DFT results

| crystal | functional | remark | result |
|---|---|---|---|
| glassy scandium tantalum oxide (Ta/(Sc+Ta) = 0.5) | r2SCAN+rVV10 | a learned potential made the glass | mass per unit volume 6.590 g/cm³; Young's modulus 125 GPa; average number of nearest neighbors per cation 6.09; average bond length 2.054 Å; energy of formation ΔEf -3.39 eV atom⁻¹ |
| melt-quenched amorphous Fe-Hf-Co-Si (20 at.% Hf, 9 at.% Co and 6 at.% Si, balance Fe) | DFT (r2SCAN) | a learned potential made the glass | mass per unit volume 9.603 g/cm³; mean coordination number (MCN) 12.4; average bond length 2.684 Å; energy of formation ΔEf -0.0418 eV atom⁻¹ |
| glassy tin silicon gallium oxide (Si/(Sn+Si+Ga) = 0.21, Ga/(Sn+Si+Ga) = 0.09) | r2SCAN+rVV10 | a learned potential made the glass | mass per unit volume 5.411 g/cm³; Young's modulus 99.9 GPa; average number of nearest neighbors per cation 5.25; average bond length 1.980 Å; energy of formation ΔEf -1.97 eV atom⁻¹ |
| glassy titanium lanthanum oxide (La/(Ti+La) = 0.37) | r2SCAN+rVV10 | a learned potential made the glass | mass per unit volume 4.979 g/cm³; Young's modulus 100 GPa; average number of nearest neighbors per cation 6.31; average bond length 2.197 Å; energy of formation ΔEf -3.54 eV atom⁻¹ |
| melt-quenched amorphous WZr | DFT (r2SCAN) | a learned potential made the glass | mass per unit volume 11.59 g/cm³; mean coordination number (MCN) 12.6; average bond length 3.050 Å; energy of formation ΔEf 0.230 eV atom⁻¹ |
| glassy aluminum silicon titanium oxide (Si/(Al+Si+Ti) = 0.13, Ti/(Al+Si+Ti) = 0.13) | r2SCAN+rVV10 | a learned potential made the glass | mass per unit volume 3.125 g/cm³; Young's modulus 131 GPa; average number of nearest neighbors per cation 4.61; average bond length 1.807 Å; energy of formation ΔEf -3.18 eV atom⁻¹ |
| glassy SiCaAlON (25.3 at.% Si, 14.1 at.% Ca, 2.1 at.% Al, 40.4 at.% O and 18.2 at.% N) | r2SCAN+rVV10 | a learned potential made the glass | mass per unit volume 2.832 g/cm³; Young's modulus 98.4 GPa; average number of nearest neighbors per cation 4.72; average bond length 2.016 Å; energy of formation ΔEf -2.53 eV atom⁻¹ |
| amorphous Fe55P17Si15Zr13 | DFT (r2SCAN) | a learned potential made the glass | mass per unit volume 6.509 g/cm³; average bond length 2.634 Å; energy of formation ΔEf -0.334 eV atom⁻¹ |
| glassy Te-Se-Ge (42 at.% Se and 10 at.% Ge, balance Te) | r2SCAN+rVV10 | a learned potential made the glass | mass per unit volume 5.019 g/cm³; Young's modulus 16.8 GPa; mean coordination number (MCN) 2.28; average bond length 2.578 Å; energy of formation ΔEf 0.0105 eV atom⁻¹ |
| amorphous Sn38In35Si27 oxide | r2SCAN+rVV10 | a learned potential made the glass | mass per unit volume 5.572 g/cm³; Young's modulus 104 GPa; average number of nearest neighbors per cation 5.23; average bond length 2.006 Å; energy of formation ΔEf -2.08 eV atom⁻¹ |
| amorphous Hf47Sr33Al10Si10 oxynitride with 30% N | r2SCAN+rVV10 | a learned potential made the glass | mass per unit volume 6.574 g/cm³; Young's modulus 95.1 GPa; average number of nearest neighbors per cation 5.48; average bond length 2.234 Å; energy of formation ΔEf -2.84 eV atom⁻¹ |
| glassy Se-Te-As-Ga-Ge (31.7 at.% Te, 12 at.% As, 11 at.% Ga and 11 at.% Ge, balance Se) | a learned potential | - | density (d) 4.831 g/cm³; atomic number density 31.56 atoms/nm³; average CN 2.684 |
| amorphous Si66Al34 oxynitride with 64% N | r2SCAN+rVV10 | a learned potential made the glass | mass per unit volume 2.965 g/cm³; Young's modulus 197 GPa; average number of nearest neighbors per cation 4.08; average bond length 1.762 Å; energy of formation ΔEf -1.76 eV atom⁻¹ |
| glassy aluminum boron germanium yttrium oxide (B/(Al+B+Ge+Y) = 0.11, Ge/(Al+B+Ge+Y) = 0.11, Y/(Al+B+Ge+Y) = 0.1) | r2SCAN+rVV10 | a learned potential made the glass | mass per unit volume 3.547 g/cm³; Young's modulus 132 GPa; average number of nearest neighbors per cation 4.67; average bond length 1.854 Å; energy of formation ΔEf -3.04 eV atom⁻¹ |
| glassy Al-Sc-La-O (cation ratio Al:Sc:La = 56:28:16) | r2SCAN+rVV10 | a learned potential made the glass | mass per unit volume 4.018 g/cm³; Young's modulus 115 GPa; average number of nearest neighbors per cation 5.32; average bond length 2.058 Å; energy of formation ΔEf -3.48 eV atom⁻¹ |
| melt-quenched amorphous Fe-Co-Ga-B (16 at.% Co, 16 at.% Ga and 12 at.% B, balance Fe) | DFT (r2SCAN) | a learned potential made the glass | mass per unit volume 7.698 g/cm³; mean coordination number (MCN) 12.3; average bond length 2.530 Å; energy of formation ΔEf 0.00932 eV atom⁻¹ |
| glassy lanthanum hafnium oxide (Hf/(La+Hf) = 0.34) | r2SCAN+rVV10 | a learned potential made the glass | mass per unit volume 7.231 g/cm³; Young's modulus 102 GPa; average number of nearest neighbors per cation 6.56; average bond length 2.360 Å; energy of formation ΔEf -3.74 eV atom⁻¹ |
| glassy AlHfLaON (22 at.% Al, 11.4 at.% Hf, 5.9 at.% La, 52.8 at.% O and 7.9 at.% N) | r2SCAN+rVV10 | a learned potential made the glass | mass per unit volume 5.903 g/cm³; Young's modulus 131 GPa; average number of nearest neighbors per cation 5.32; average bond length 2.056 Å; energy of formation ΔEf -3.18 eV atom⁻¹ |
| glassy yttrium aluminum zirconium oxide (Al/(Y+Al+Zr) = 0.28, Zr/(Y+Al+Zr) = 0.26) | r2SCAN+rVV10 | a learned potential made the glass | mass per unit volume 4.804 g/cm³; Young's modulus 132 GPa; average number of nearest neighbors per cation 5.85; average bond length 2.149 Å; energy of formation ΔEf -3.64 eV atom⁻¹ |
| glassy tantalum aluminum oxide (Al/(Ta+Al) = 0.43) | r2SCAN+rVV10 | a learned potential made the glass | mass per unit volume 6.193 g/cm³; Young's modulus 104 GPa; average number of nearest neighbors per cation 5.17; average bond length 1.902 Å; energy of formation ΔEf -3.08 eV atom⁻¹ |
| amorphous In77Si17Ge6 oxide | r2SCAN+rVV10 | a learned potential made the glass | mass per unit volume 6.011 g/cm³; Young's modulus 94.2 GPa; average number of nearest neighbors per cation 5.28; average bond length 2.070 Å; energy of formation ΔEf -2.01 eV atom⁻¹ |
| amorphous Ga16Te84 | r2SCAN+rVV10 | a learned potential made the glass | mass per unit volume 5.544 g/cm³; Young's modulus 20.2 GPa; mean coordination number (MCN) 2.61; average bond length 2.749 Å; energy of formation ΔEf -0.0429 eV atom⁻¹ |
| amorphous Si93Ca7 oxide | r2SCAN+rVV10 | a learned potential made the glass | mass per unit volume 2.347 g/cm³; Young's modulus 70.8 GPa; average number of nearest neighbors per cation 4.07; average bond length 1.686 Å; energy of formation ΔEf -3.00 eV atom⁻¹ |
| glassy zinc hafnium tin oxide (Hf/(Zn+Hf+Sn) = 0.14, Sn/(Zn+Hf+Sn) = 0.11) | r2SCAN+rVV10 | a learned potential made the glass | mass per unit volume 6.554 g/cm³; Young's modulus 109 GPa; average number of nearest neighbors per cation 4.72; average bond length 2.021 Å; energy of formation ΔEf -1.99 eV atom⁻¹ |